Calculated properties

At the DFT-PBEsol level, monoclinic Y₂Se₃ [C2/m, No. 12] shows a B0 of 44 GPa.
According to SevenNet-l3i5 (machine-learned potential), orthorhombic CuKO [Cmcm, No. 63] has a B0 of 27 GPa.
According to PET-MAD-S 1.6 (machine-learned potential), monoclinic Cd₃MgS₃Se [Pm, No. 6] has a B0 of 57 GPa.
At the vdW-DF-C09 level, monoclinic Ca₂CN₂I₂ [C2/m, No. 12] shows a B0 of 25 GPa.